When coloradoite (mercury(II) telluride) is calculated with mBJ, the 589 nm reflectivity is 38.87 %, the index of refraction at 589 nm is 3.631, the k at 589 nm is 1.521, the index of refraction at 193 nm is 1.682 and the k at 193 nm is 2.344. Experiment gives it a refractive index of 3.7.